[r2SCAN+rVV10] amorphous Si3N4, reaction Si-N + HCl → Si-Cl + H-N of one molecule with one Si-N bond, at one 1.65 Å bond picked for a low transition state, with the attacked Si bonded to 4 N, and the leaving N to 3 Si at angles of 118° and 132° to the bond (remark: this method missed its lab check on reaction energies; a learned potential made the glass; the molecule falls apart with no barrier; the attacked bond doesn't fully break): free energy of reaction (each gas at 1 bar, 25 °C) = 0.60 eV, free energy of reaction (each gas at 1 bar, 400 °C) = 1.22 eV, free energy of reaction (each gas at 1 bar, 900 °C) = 2.04 eV
[r2SCAN+rVV10] amorphous SiOCN with 11% H (modelled as Si40O40N18C10H14), reaction Si-O + H2O → Si-OH + H-O of one molecule with one Si-O bond, at one 1.65 Å bond picked for a low transition state, with the attacked Si bonded to 2 O and 2 N, and the leaving O to 2 Si at an angle of 134° to the bond (remark: this method missed its lab check on reaction energies; the glass is a bond-switching model): free energy of reaction (each gas at 1 bar, 25 °C) = -0.38 eV, free energy of reaction (each gas at 1 bar, 400 °C) = 0.23 eV, free energy of reaction (each gas at 1 bar, 900 °C) = 0.99 eV
[r2SCAN+rVV10] a-SiCN:H (39 at.% H, Si₃₆N₂₂C₂₈H₅₄), reaction Si-C + H2S → Si-SH + H-C of one molecule with one Si-C bond, scission of a representative 1.84 Å bond, with 2 N and 2 C around the attacked silicon and 2 H and 2 Si around the leaving carbon, whose other bonds lie 106°, 113° and 114° from it (remark: this method missed its lab check on reaction energies; the glass is a bond-switching model): free energy of reaction (each gas at 1 bar, 25 °C) = 1.38 eV, free energy of reaction (each gas at 1 bar, 400 °C) = 2.02 eV, free energy of reaction (each gas at 1 bar, 900 °C) = 2.83 eV
[r2SCAN+rVV10] ZrO₂ (amorphous), reaction Zr-O + H2 → Zr-H + H-O of one molecule with one Zr-O bond, one bond selected for low product energy, r = 2.16 Å, CN(attacked Zr) = 6 O, CN(leaving O) = 3 Zr, angles to the bond at the leaving atom 101° and 102° (remark: this method missed its lab check on reaction energies; a learned potential made the glass; other bonds change too; the search is unsure in glasses with a metal; the attacked bond doesn't fully break; includes a lasting rearrangement of the glass): free energy of reaction (each gas at 1 bar, 25 °C) = 0.96 eV, free energy of reaction (each gas at 1 bar, 400 °C) = 1.47 eV, free energy of reaction (each gas at 1 bar, 900 °C) = 2.15 eV